Calculations on TiFe₆Ge₄Si₂ in P6/mmm ([1-100] axis strained by +3%, remaining dimensions unchanged) with HSEsol yield an electron spin polarization in an energy window around E_F of 3.92 %. With PBEsol, we obtain for Yb₂Eu₂Bi₂O in I4/mmm (+4.5% (001) biaxial strain, out-of-plane dimension fixed) (remark: 4f moments left out) an electron spin polarization in an energy window around E_F of 98.49 %, a largest local spin magnetic moment μ_spin of 6.633 Bohr magnetons, a strain energy per atom of 38.01 meV atom⁻¹ and an avg. in-plane stress (+ = tension) of 4.859 GPa. Calculations on VO₂ (vanadium dioxide) in Cmcm with mBEEF (remark: doubtful: the result may owe much to the strain of another method's geometry) yield an electron spin polarization in an energy window around E_F of 99.99 %. With r2SCAN-L, we obtain for Co₃AsO₈ in R-3m an electron spin polarization in an energy window around E_F of -59.20 % and a largest local spin magnetic moment μ_spin of 0.460 Bohr magnetons. With PBEsol, we obtain for Co₂RuAl₄ in R3m an electron spin polarization in an energy window around E_F of -0.90 % and a largest local spin magnetic moment μ_spin of 0.505 Bohr magnetons. With rev-vdW-DF2, we obtain for VPt2S4Te2 in C2/m (remark: doubtful) an electron spin polarization in an energy window around E_F of 74.11 %. Calculations on CsMnF₆ in R-3m (cell parameters taken from CsReF₆) with mTASK yield an electron spin polarization in an energy window around E_F of 100 % and a largest local spin magnetic moment μ_spin of 2.402 Bohr magnetons. With PBEsol, we obtain for Co₃Ir₄ in I4/mmm an electron spin polarization in an energy window around E_F of -12.68 % and a largest local spin magnetic moment μ_spin of 1.482 Bohr magnetons.